DFT results

## Cu3In4Mn (I4/mmm, no. 139)
BEEF-vdW results
remark: doubtful: the cell and its end members may not have kept one structure
alloy formation enthalpy from the P4/mmm parent compounds MnIn and CuIn: -23.29 meV per atom

## CuIn4Mn3 (I4/mmm, no. 139)
PBEsol+SOC results
remark: not the ground state; doubtful
alloy formation enthalpy from the P4/mmm parent compounds MnIn and CuIn: -8.137 meV per atom